Relaxed structures from a DFT study of As on Si's site near the interface of SiO2 on Si(001) (model 3)

They can include metastable forms and reference structures, such as a clean host or a free molecule. Learned potentials proposed many of the starting structures, and made any amorphous part.

A periodic cell (AsH6O69Si132, charge -1), relaxed in r2SCAN:
208
Lattice="10.8886 0 0 0 10.8886 0 0.5359 0.1607 30.0152" pbc="T T T"
O 2.696 8.076 0.303
O 8.467 2.94 0.397
Si 7.327 1.792 0.549
Si 3.839 9.226 0.464
Si 4.372 4.083 0.649
Si 1.289 1.295 0.701
Si 1.53 7.02 0.665
Si 9.109 9.116 0.718
Si 7.445 7.386 0.755
Si 9.604 3.937 0.954
Si 2.872 0.028 1.88
Si 8.22 0.04 1.925
Si 2.782 5.377 1.864
Si 5.542 8.239 1.86
Si 5.721 2.793 2.018
Si 8.363 5.608 2.025
Si 10.915 8.226 1.996
Si 0.122 2.636 2.226
Si 4.21 6.785 3.215
Si 4.25 1.395 3.27
Si 1.467 9.6 3.291
Si 6.826 9.615 3.312
Si 9.584 1.274 3.434
Si 1.523 4.089 3.39
Si 6.994 4.198 3.378
Si 9.698 6.861 3.456
Si 2.847 8.176 4.598
Si 5.536 0.057 4.721
Si 2.901 2.73 4.697
Si 8.295 2.756 4.724
Si 5.554 5.502 4.689
Si 8.245 8.246 4.686
Si 0.165 5.457 4.755
Si 0.123 10.873 4.75
Si 4.173 9.538 6.028
Si 1.492 1.384 6.056
Si 6.916 1.411 6.078
Si 4.232 4.116 6.065
Si 9.674 4.088 6.087
Si 1.529 6.846 6.057
Si 6.912 6.862 6.06
Si 9.63 9.539 6.094
Si 8.286 0.043 7.438
Si 0.141 2.732 7.446
Si 5.574 2.765 7.441
Si 2.869 5.477 7.431
Si 8.287 5.469 7.402
Si 5.545 8.211 7.423
Si 11.014 8.172 7.417
Si 2.829 10.896 7.411
Si 4.193 1.39 8.758
Si 9.652 1.385 8.82
Si 1.506 4.101 8.788
Si 6.946 4.117 8.799
Si 4.216 6.839 8.814
Si 9.662 6.804 8.772
Si 1.469 9.542 8.786
Si 6.908 9.572 8.789
Si 5.538 0.061 10.138
Si 11.02 5.442 10.139
Si 8.281 8.171 10.101
Si 2.868 2.743 10.151
Si 8.289 2.755 10.183
Si 5.592 5.472 10.164
Si 2.832 8.2 10.165
Si 11.012 10.893 10.166
Si 1.513 1.371 11.505
Si 6.871 1.414 11.533
Si 4.24 4.102 11.525
Si 9.675 4.107 11.538
Si 1.492 6.787 11.508
Si 6.959 6.831 11.521
Si 9.617 9.509 11.48
Si 4.185 9.603 11.511
Si 10.95 8.102 12.824
Si 5.574 8.236 12.805
Si 8.208 10.857 12.8
Si 11.055 2.722 12.854
Si 2.9 5.463 12.882
Si 8.317 5.469 12.913
Si 2.844 10.939 12.939
Si 5.556 2.787 12.979
Si 9.594 1.324 14.064
Si 1.423 9.45 14.121
Si 1.558 4.065 14.224
Si 4.276 6.902 14.196
Si 6.881 9.536 14.249
Si 6.964 4.172 14.337
Si 9.656 6.804 14.328
Si 4.195 1.422 14.378
Si 10.874 10.758 15.388
Si 8.371 2.685 15.528
Si 2.808 8.186 15.512
Si 11.094 5.397 15.586
Si 5.757 5.768 15.649
Si 8.249 8.2 15.643
Si 5.574 10.91 15.673
Si 3.036 2.981 15.76
O 1.051 0.881 16.121
Si 10.103 3.653 16.784
Si 7.257 1.159 16.923
Si 4.21 4.637 16.865
Si 1.784 6.572 16.88
Si 3.997 9.636 16.889
Si 9.392 9.762 16.906
Si 0.81 2.012 17.256
O 2.325 2.614 17.254
Si 6.902 7.136 17.26
O 3.006 5.62 17.422
O 8.34 10.918 17.438
H 3.087 10.57 17.611
O 5.001 4.017 18.147
H 9.698 4.037 18.148
O 6.736 2.002 18.221
O 1.064 7.22 18.189
O 9.981 9.002 18.237
Si 5.366 8.538 18.39
O 11.183 1.232 18.578
Si 6.295 3.409 18.89
O 7.543 4.456 18.905
O 9.551 6.438 18.936
Si 10.609 7.678 18.949
Si 7.976 6.021 19.137
O 5.98 9.816 19.245
O 4.756 7.512 19.529
Si 10.915 1.222 20.171
O 5.832 3.119 20.392
O 11.043 8.104 20.445
O 9.328 1.162 20.544
O 0.674 2.58 20.727
O 7.729 6.306 20.729
Si 5.65 10.388 20.735
O 4.666 0.778 20.768
O 0.695 10.746 20.753
O 3.259 2.945 21.049
Si 4.562 7.645 21.143
Si 4.724 2.326 21.256
Si 10.93 9.405 21.402
O 7.037 10.873 21.377
O 1.583 4.946 21.453
O 3.042 7.234 21.496
O 4.92 9.181 21.544
Si 1.789 3.328 21.619
O 9.346 9.671 21.633
Si 8.595 0.217 21.658
O 5.525 6.653 21.965
Si 7.02 6.084 22.183
Si 2.348 6.052 22.361
O 6.998 4.521 22.63
O 5.244 2.486 22.78
O 0.782 9.132 22.797
O 8.752 0.886 23.105
O 1.541 2.8 23.12
O 3.499 5.206 23.12
O 7.713 6.933 23.37
O 1.392 6.692 23.486
Si 6.239 3.464 23.617
H 1.98 3.216 23.87
Si 0.665 8.047 23.994
O 10.021 7.685 24.251
O 7.253 2.534 24.454
Si 8.107 1.159 24.562
O 5.374 4.326 24.674
Si 3.959 5.095 24.661
Si 8.577 7.187 24.724
O 7.18 10.78 24.991
O 2.789 4.189 25.332
O 4.117 6.567 25.279
O 1.306 8.651 25.323
O 8.712 5.778 25.529
O 9.36 1.396 25.551
O 7.956 8.34 25.673
O 5.452 8.813 25.853
H 2.924 10.501 25.901
Si 6.905 9.54 26.029
O 0.789 2.686 26.169
Si 4.555 7.601 26.464
Si 2.179 9.383 26.484
Si 2.078 3.544 26.64
Si 10.192 2.209 26.669
O 9.387 3.58 26.989
Si 8.973 5.146 27.004
O 3.19 8.237 27.049
O 3.146 2.583 27.358
O 5.369 3.982 27.473
O 5.377 6.691 27.528
O 7.089 10.135 27.517
O 1.667 4.785 27.586
O 1.174 9.954 27.618
O 10.19 5.989 27.693
O 5.261 1.222 27.881
O 10.43 1.177 27.897
O 7.617 5.316 27.853
Si 4.598 2.671 28.088
Si 6.029 5.325 28.114
Si 0.609 5.539 28.542
Si 11.058 10.744 28.604
As 6.284 10.987 28.879
O 7.491 1.663 29.029
O 4.715 9.801 28.963
O 9.943 9.695 29.151
O 1.342 6.78 29.259
H 7.734 7.229 29.347
H 2.251 2.37 29.655
O 4.368 3.064 29.655
O 11.047 4.509 29.685
O 5.748 5.305 29.719
O 0.905 0.314 29.971

A periodic cell (AsH6O69Si132, charge +1), relaxed in r2SCAN:
208
Lattice="10.8886 0 0 0 10.8886 0 0.5359 0.1607 30.0152" pbc="T T T"
O 2.84 7.933 0.145
O 8.278 2.686 0.236
Si 4.404 4.096 0.625
Si 1.568 6.946 0.647
Si 1.231 1.463 0.701
Si 7.568 7.331 0.709
Si 4.041 8.81 0.714
Si 9.186 9.126 0.715
Si 7.203 1.553 0.787
Si 9.403 3.751 0.806
O 3.703 10.352 0.84
Si 2.778 5.31 1.875
Si 2.769 0.291 1.992
Si 8.371 5.508 1.966
Si 5.751 8.005 2.032
Si 0.113 8.229 1.97
Si 5.683 2.804 2.079
Si 8.286 10.83 2.081
Si 10.854 2.643 2.221
Si 4.18 6.688 3.282
Si 1.496 9.622 3.301
Si 4.23 1.475 3.39
Si 1.447 4.062 3.379
Si 7.006 4.18 3.408
Si 9.727 6.815 3.384
Si 6.844 9.579 3.421
Si 9.593 1.247 3.537
Si 2.865 8.18 4.618
Si 8.279 8.169 4.707
Si 5.517 0.055 4.77
Si 8.286 2.742 4.78
Si 2.834 2.763 4.763
Si 0.154 5.456 4.762
Si 5.573 5.456 4.752
Si 0.155 10.854 4.808
Si 1.492 1.371 6.121
Si 6.909 1.398 6.125
Si 4.205 4.112 6.118
Si 9.678 4.083 6.116
Si 1.528 6.84 6.065
Si 6.929 6.832 6.102
Si 4.178 9.524 6.072
Si 9.641 9.505 6.115
Si 8.294 5.445 7.445
Si 0.135 8.154 7.446
Si 0.137 2.726 7.485
Si 5.559 2.749 7.478
Si 2.865 5.49 7.467
Si 5.561 8.197 7.452
Si 2.836 10.882 7.457
Si 8.293 10.91 7.457
Si 4.195 1.374 8.8
Si 9.651 1.37 8.846
Si 1.51 4.095 8.815
Si 6.942 4.099 8.829
Si 4.224 6.838 8.845
Si 9.671 6.789 8.802
Si 1.471 9.528 8.819
Si 6.918 9.56 8.816
Si 8.291 8.16 10.125
Si 2.871 2.737 10.18
Si 8.289 2.74 10.207
Si 11.027 5.431 10.168
Si 5.596 5.464 10.189
Si 2.841 8.196 10.194
Si 5.55 10.938 10.166
Si 11.017 10.885 10.191
Si 1.517 1.364 11.529
Si 4.247 4.094 11.549
Si 1.502 6.778 11.527
Si 6.968 6.822 11.543
Si 9.623 9.501 11.502
Si 4.194 9.597 11.537
Si 6.878 1.405 11.556
Si 9.68 4.095 11.559
Si 10.959 8.091 12.837
Si 5.586 8.23 12.825
Si 8.215 10.85 12.817
Si 11.06 2.715 12.876
Si 2.909 5.457 12.9
Si 8.327 5.461 12.932
Si 5.569 2.782 12.996
Si 2.854 10.935 12.958
Si 9.598 1.317 14.079
Si 1.431 9.439 14.129
Si 1.567 4.063 14.239
Si 4.287 6.895 14.209
Si 9.67 6.797 14.345
Si 6.893 9.533 14.266
Si 4.211 1.418 14.389
Si 6.977 4.165 14.356
Si 10.893 10.759 15.393
Si 8.386 2.681 15.547
Si 2.816 8.179 15.516
Si 11.106 5.392 15.608
Si 8.277 8.209 15.649
Si 5.774 5.769 15.656
Si 5.586 10.909 15.686
Si 3.064 2.986 15.76
O 1.085 0.902 16.072
Si 10.124 3.641 16.803
Si 7.271 1.156 16.94
Si 4.229 4.641 16.875
Si 1.799 6.571 16.896
Si 3.997 9.636 16.885
Si 9.418 9.77 16.924
Si 0.848 2.005 17.237
O 2.36 2.61 17.25
Si 6.921 7.144 17.25
O 3.024 5.619 17.431
O 8.356 10.916 17.449
H 3.087 10.565 17.613
O 6.754 2 18.238
O 5.02 4.015 18.151
H 9.726 4.012 18.173
O 1.09 7.228 18.204
O 10.002 9.007 18.255
Si 5.373 8.538 18.372
O 0.362 1.184 18.542
Si 6.319 3.416 18.891
O 7.565 4.465 18.898
O 9.573 6.438 18.93
Si 10.629 7.679 18.958
Si 7.996 6.031 19.112
O 5.975 9.828 19.219
O 4.771 7.513 19.516
Si 10.948 1.204 20.125
O 9.348 1.132 20.44
O 5.861 3.141 20.4
O 11.053 8.099 20.462
O 0.68 2.574 20.687
O 7.728 6.344 20.699
Si 5.652 10.398 20.707
O 4.685 0.799 20.767
O 0.721 10.746 20.756
O 3.274 2.957 21.031
Si 4.564 7.664 21.122
Si 4.74 2.346 21.243
O 7.052 10.859 21.342
O 1.602 4.941 21.429
Si 10.951 9.412 21.402
O 3.045 7.244 21.477
O 4.912 9.201 21.522
Si 8.61 0.227 21.573
Si 1.794 3.32 21.579
O 9.37 9.69 21.651
O 5.529 6.688 21.969
Si 7.029 6.128 22.148
Si 2.358 6.052 22.327
O 7.016 4.571 22.619
O 5.245 2.528 22.778
O 0.797 9.141 22.808
O 8.759 0.988 22.984
O 1.54 2.795 23.085
O 3.517 5.243 23.123
O 7.736 6.988 23.329
O 1.394 6.674 23.458
Si 6.245 3.518 23.587
H 2.026 3.193 23.814
Si 0.695 8.032 23.972
O 10.06 7.677 24.286
Si 8.139 1.229 24.436
O 7.265 2.59 24.437
O 5.396 4.378 24.671
Si 3.97 5.124 24.658
Si 8.589 7.215 24.681
O 7.222 10.842 24.904
O 2.812 4.198 25.328
O 1.378 8.592 25.312
O 9.398 1.427 25.435
O 4.078 6.575 25.356
O 8.648 5.812 25.511
O 7.991 8.389 25.636
O 5.477 8.838 25.678
H 2.84 10.613 25.78
Si 6.915 9.573 25.885
O 0.779 2.706 26.111
Si 4.58 7.695 26.409
Si 2.181 9.463 26.405
Si 10.182 2.246 26.572
Si 2.044 3.578 26.599
O 9.348 3.599 26.926
Si 8.916 5.167 26.965
O 3.304 8.46 27.06
O 3.072 2.617 27.394
O 5.173 4.245 27.422
O 6.922 10.194 27.411
O 1.593 4.802 27.548
O 1.157 10.005 27.545
O 5.392 1.522 27.616
O 5.439 6.909 27.559
O 10.115 6.009 27.695
As 7.108 1.05 27.774
O 10.355 1.209 27.823
O 7.559 5.289 27.837
Si 4.551 2.848 27.993
Si 5.983 5.482 28.105
Si 0.511 5.476 28.527
Si 11.084 10.829 28.54
O 9.983 9.81 29.179
O 1.275 6.658 29.328
H 7.703 7.268 29.32
O 7.09 0.885 29.541
O 4.471 3.076 29.599
O 10.865 4.359 29.559
O 5.719 5.391 29.718
O 1.027 0.468 29.821
H 2.278 2.648 29.802

A periodic cell (AsH6O69Si132, charge +1), relaxed in r2SCAN:
208
Lattice="10.8886 0 0 0 10.8886 0 0.5359 0.1607 30.0152" pbc="T T T"
O 2.593 8.219 0.129
O 8.305 2.68 0.255
Si 4.405 4.115 0.579
Si 1.514 7.025 0.631
Si 1.22 1.399 0.693
Si 7.212 1.546 0.743
Si 9.166 9.104 0.729
Si 3.483 9.412 0.698
Si 9.429 3.742 0.816
Si 7.587 7.3 0.761
O 5.009 9.029 0.908
Si 2.812 5.389 1.817
Si 5.675 2.789 2.027
Si 8.383 5.471 1.993
Si 0.049 8.191 2.017
Si 2.689 0.206 2.055
Si 5.819 8.08 2.052
Si 8.283 10.828 2.075
Si 10.901 2.641 2.207
Si 4.24 6.739 3.238
Si 4.28 1.403 3.344
Si 1.507 4.081 3.329
Si 6.994 4.146 3.4
Si 9.721 6.762 3.434
Si 1.441 9.532 3.37
Si 9.614 1.245 3.511
Si 6.934 9.541 3.491
Si 2.891 8.146 4.635
Si 2.871 2.732 4.707
Si 5.576 5.458 4.724
Si 8.298 2.723 4.768
Si 0.195 5.417 4.765
Si 8.33 8.139 4.771
Si 0.142 10.852 4.828
Si 5.56 10.909 4.778
Si 1.516 1.369 6.101
Si 6.93 1.385 6.128
Si 4.231 4.089 6.089
Si 9.694 4.06 6.109
Si 1.552 6.811 6.077
Si 6.935 6.805 6.11
Si 4.194 9.511 6.076
Si 9.673 9.484 6.156
Si 8.313 5.427 7.445
Si 0.153 2.708 7.479
Si 5.58 2.742 7.472
Si 2.886 5.453 7.462
Si 0.173 8.135 7.467
Si 5.572 8.178 7.456
Si 2.853 10.877 7.451
Si 8.305 10.894 7.471
Si 4.213 1.368 8.795
Si 9.67 1.355 8.848
Si 1.521 4.077 8.816
Si 6.962 4.086 8.831
Si 4.237 6.815 8.843
Si 9.686 6.776 8.804
Si 1.5 9.521 8.826
Si 6.927 9.542 8.822
Si 8.305 8.146 10.129
Si 2.886 2.724 10.18
Si 8.307 2.727 10.209
Si 11.041 5.417 10.169
Si 5.615 5.451 10.19
Si 2.863 8.181 10.197
Si 5.561 10.927 10.165
Si 11.034 10.872 10.195
Si 1.531 1.354 11.532
Si 4.259 4.086 11.548
Si 1.513 6.769 11.529
Si 6.98 6.812 11.547
Si 9.637 9.49 11.504
Si 4.21 9.586 11.54
Si 6.89 1.395 11.556
Si 9.693 4.085 11.562
Si 10.971 8.083 12.84
Si 5.599 8.221 12.83
Si 8.227 10.841 12.817
Si 11.074 2.708 12.878
Si 2.921 5.449 12.901
Si 8.339 5.452 12.935
Si 5.581 2.774 12.996
Si 2.866 10.924 12.961
Si 9.607 1.312 14.078
Si 1.442 9.432 14.134
Si 1.578 4.058 14.243
Si 4.293 6.891 14.213
Si 9.679 6.792 14.346
Si 6.905 9.527 14.268
Si 4.22 1.414 14.389
Si 6.984 4.16 14.358
Si 10.9 10.754 15.392
Si 8.395 2.678 15.546
Si 2.826 8.175 15.527
Si 11.117 5.393 15.608
Si 5.779 5.765 15.66
Si 8.283 8.203 15.653
Si 5.598 10.908 15.684
Si 3.069 2.98 15.766
O 1.089 0.9 16.073
Si 10.13 3.645 16.798
Si 7.281 1.154 16.939
Si 4.234 4.636 16.88
Si 1.805 6.569 16.909
Si 4.008 9.642 16.886
Si 9.425 9.767 16.921
Si 0.847 2.006 17.234
O 2.362 2.604 17.255
Si 6.922 7.144 17.255
O 3.029 5.614 17.438
O 8.363 10.912 17.447
H 3.097 10.576 17.605
O 6.762 1.998 18.236
O 5.028 4.012 18.154
H 9.732 4.017 18.168
O 1.091 7.218 18.22
O 10.01 9.005 18.25
Si 5.381 8.551 18.38
O 0.335 1.189 18.533
Si 6.328 3.412 18.892
O 7.573 4.461 18.896
O 9.571 6.442 18.947
Si 10.629 7.681 18.967
Si 7.993 6.03 19.116
O 5.991 9.834 19.23
O 4.761 7.532 19.519
Si 10.931 1.228 20.119
O 5.869 3.136 20.4
O 9.336 1.171 20.46
O 11.041 8.12 20.469
O 4.669 0.807 20.749
O 0.677 2.602 20.656
O 7.705 6.34 20.698
Si 5.653 10.417 20.711
O 0.707 10.772 20.75
O 3.269 2.981 20.992
Si 4.551 7.687 21.124
Si 4.726 2.355 21.227
O 1.599 4.97 21.389
Si 10.933 9.441 21.398
O 7.04 10.903 21.357
Si 1.791 3.35 21.545
O 3.025 7.285 21.476
O 4.915 9.219 21.528
Si 8.599 0.266 21.597
O 9.353 9.723 21.648
O 5.504 6.699 21.968
Si 7 6.13 22.146
Si 2.325 6.086 22.305
O 6.976 4.578 22.624
O 5.204 2.535 22.769
O 0.778 9.178 22.807
O 8.756 1.015 23.014
O 1.539 2.828 23.053
O 3.476 5.287 23.12
O 7.715 6.992 23.321
O 1.323 6.69 23.415
Si 6.199 3.522 23.586
H 2.002 3.247 23.786
Si 0.656 8.054 23.953
O 10.017 7.741 24.285
O 7.218 2.598 24.435
Si 8.091 1.238 24.457
O 5.336 4.381 24.66
Si 3.921 5.147 24.654
Si 8.56 7.229 24.674
O 7.177 10.825 24.844
O 2.74 4.231 25.305
O 1.366 8.58 25.294
O 4.046 6.594 25.366
O 9.313 1.425 25.502
O 8.662 5.821 25.491
O 7.92 8.379 25.634
O 5.408 8.898 25.67
Si 6.872 9.593 25.849
H 2.792 10.629 25.766
O 0.733 2.704 26.149
Si 4.54 7.73 26.403
Si 2.134 9.475 26.388
Si 10.125 2.246 26.616
Si 2.011 3.584 26.588
O 9.307 3.611 26.954
Si 8.905 5.184 26.954
O 3.267 8.495 27.064
O 3.1 2.638 27.331
O 5.127 4.361 27.368
O 6.961 10.232 27.364
O 5.551 1.694 27.492
O 1.103 10.018 27.517
O 1.596 4.799 27.567
O 5.426 6.987 27.557
O 10.114 6.013 27.681
O 7.543 5.358 27.804
O 10.32 1.218 27.867
Si 4.58 2.933 27.906
Si 5.974 5.556 28.083
As 5.918 0.24 28.458
Si 11.392 5.491 28.524
Si 11.03 10.812 28.538
O 9.974 9.758 29.186
O 1.25 6.693 29.31
O 7.216 0.946 29.404
H 7.693 7.251 29.378
O 4.51 3.089 29.526
O 10.873 4.377 29.568
O 5.728 5.414 29.692
O 1.003 0.418 29.82
H 2.407 2.505 29.8

A periodic cell (AsH6O69Si132, net moment 1 μB), relaxed in r2SCAN:
208
Lattice="10.8886 0 0 0 10.8886 0 0.5359 0.1607 30.0152" pbc="T T T"
O 2.817 7.952 0.129
O 8.271 2.687 0.26
Si 4.16 8.863 0.347
Si 4.41 4.107 0.59
Si 1.596 6.978 0.643
Si 1.251 1.433 0.73
Si 9.178 9.105 0.746
Si 7.193 1.536 0.751
Si 9.393 3.75 0.829
Si 7.524 7.342 0.775
O 3.687 10.345 0.843
Si 2.788 5.319 1.861
Si 2.777 0.215 1.999
Si 5.664 2.781 2.049
Si 8.356 5.502 1.983
Si 5.651 8.06 1.995
Si 0.11 8.207 1.985
Si 8.267 10.826 2.08
Si 10.861 2.637 2.221
Si 4.205 6.685 3.275
Si 1.492 9.584 3.32
Si 4.221 1.45 3.381
Si 1.461 4.059 3.365
Si 6.989 4.154 3.398
Si 9.722 6.799 3.395
Si 6.824 9.548 3.407
Si 9.59 1.234 3.527
Si 2.87 8.148 4.62
Si 5.558 5.436 4.743
Si 8.273 8.167 4.702
Si 5.526 0.043 4.762
Si 8.282 2.726 4.771
Si 2.838 2.751 4.754
Si 0.161 5.442 4.76
Si 0.15 10.837 4.803
Si 1.49 1.361 6.11
Si 6.91 1.383 6.123
Si 4.21 4.094 6.119
Si 9.676 4.071 6.106
Si 1.532 6.824 6.07
Si 6.925 6.815 6.087
Si 4.178 9.513 6.062
Si 9.639 9.49 6.114
Si 8.295 5.438 7.435
Si 0.137 8.143 7.444
Si 5.562 8.186 7.441
Si 2.837 10.872 7.447
Si 0.136 2.715 7.476
Si 5.561 2.734 7.478
Si 2.868 5.473 7.467
Si 8.294 10.898 7.456
Si 4.195 1.362 8.797
Si 9.652 1.361 8.841
Si 1.508 4.084 8.812
Si 6.944 4.092 8.822
Si 4.226 6.83 8.838
Si 9.67 6.781 8.797
Si 1.473 9.521 8.813
Si 6.917 9.548 8.811
Si 8.293 8.152 10.122
Si 2.873 2.728 10.175
Si 8.292 2.735 10.201
Si 11.028 5.424 10.163
Si 5.6 5.459 10.182
Si 2.844 8.191 10.187
Si 5.551 10.927 10.162
Si 11.02 10.879 10.187
Si 1.519 1.359 11.526
Si 6.88 1.4 11.549
Si 4.249 4.091 11.542
Si 1.503 6.774 11.521
Si 6.969 6.817 11.54
Si 9.626 9.496 11.497
Si 4.195 9.591 11.534
Si 9.681 4.09 11.555
Si 10.964 8.089 12.834
Si 5.587 8.226 12.822
Si 8.219 10.848 12.812
Si 11.063 2.714 12.871
Si 2.912 5.456 12.894
Si 8.33 5.459 12.929
Si 5.573 2.781 12.988
Si 2.857 10.932 12.955
Si 9.601 1.318 14.075
Si 1.436 9.438 14.128
Si 1.569 4.066 14.234
Si 4.286 6.896 14.208
Si 9.672 6.796 14.34
Si 6.895 9.532 14.259
Si 4.214 1.419 14.38
Si 6.978 4.165 14.352
Si 10.897 10.761 15.387
Si 8.389 2.684 15.543
Si 2.821 8.182 15.523
Si 11.111 5.398 15.606
Si 8.279 8.21 15.643
Si 3.069 2.991 15.749
Si 5.776 5.772 15.654
Si 5.592 10.914 15.678
O 1.09 0.899 16.075
Si 10.129 3.645 16.795
Si 7.276 1.158 16.933
Si 4.231 4.644 16.871
Si 1.802 6.574 16.902
Si 4.007 9.645 16.885
Si 9.42 9.772 16.913
Si 0.856 2.013 17.229
O 2.368 2.615 17.241
Si 6.923 7.151 17.248
O 3.025 5.619 17.435
O 8.36 10.918 17.443
H 3.098 10.575 17.612
O 5.021 4.013 18.147
O 6.756 1.999 18.233
H 9.738 4.013 18.169
O 1.092 7.226 18.216
O 10.007 9.011 18.243
Si 5.388 8.557 18.374
O 0.375 1.206 18.544
Si 6.324 3.417 18.882
O 7.571 4.465 18.878
O 9.573 6.447 18.937
Si 10.629 7.689 18.96
Si 7.995 6.032 19.107
O 6.003 9.839 19.223
O 4.775 7.539 19.519
Si 10.955 1.234 20.124
O 9.354 1.169 20.429
O 5.873 3.148 20.394
O 11.04 8.127 20.463
O 4.684 0.813 20.74
O 0.689 2.603 20.689
O 7.717 6.327 20.693
Si 5.67 10.425 20.704
O 0.723 10.773 20.754
O 3.28 2.979 21
Si 4.572 7.695 21.125
Si 4.74 2.358 21.229
O 7.059 10.917 21.343
O 1.624 4.973 21.42
Si 10.942 9.443 21.402
O 3.049 7.285 21.48
O 4.934 9.229 21.524
Si 8.618 0.283 21.582
Si 1.81 3.352 21.572
O 9.364 9.735 21.65
O 5.531 6.713 21.967
Si 7.019 6.125 22.146
Si 2.364 6.089 22.328
O 6.978 4.574 22.621
O 5.224 2.528 22.767
O 0.79 9.172 22.805
O 8.795 1.063 22.977
O 1.574 2.831 23.08
O 3.52 5.294 23.136
O 7.75 6.976 23.314
O 1.377 6.704 23.441
Si 6.215 3.515 23.593
H 2.008 3.275 23.816
Si 0.684 8.06 23.968
O 10.049 7.708 24.275
Si 8.134 1.245 24.433
O 7.247 2.596 24.425
O 5.352 4.36 24.673
Si 3.954 5.16 24.68
Si 8.588 7.213 24.675
O 7.235 10.809 24.757
O 2.747 4.277 25.325
O 1.375 8.614 25.302
O 4.122 6.616 25.361
O 9.357 1.431 25.472
O 8.671 5.814 25.503
O 7.957 8.38 25.609
O 5.457 8.937 25.69
Si 6.936 9.618 25.823
H 2.808 10.646 25.789
O 0.766 2.705 26.148
Si 4.593 7.758 26.413
Si 2.155 9.489 26.412
Si 10.155 2.242 26.612
Si 2.043 3.582 26.606
O 9.325 3.601 26.94
Si 8.923 5.174 26.969
O 3.294 8.495 27.048
O 3.16 2.633 27.297
O 7.092 10.322 27.287
O 5.112 4.428 27.37
O 5.678 1.806 27.452
O 1.125 10.016 27.542
O 1.616 4.766 27.61
O 5.483 7.022 27.565
O 10.144 5.999 27.676
O 7.561 5.344 27.822
O 10.339 1.21 27.853
Si 4.632 2.964 27.889
Si 5.994 5.581 28.107
As 5.952 0.258 28.371
Si 0.516 5.472 28.554
Si 11.058 10.826 28.566
O 9.993 9.78 29.207
O 1.265 6.661 29.345
O 7.201 0.9 29.437
H 7.725 7.275 29.367
O 4.531 3.103 29.508
O 10.841 4.361 29.573
O 5.727 5.43 29.712
O 1.03 0.468 29.823
H 2.355 2.602 29.838
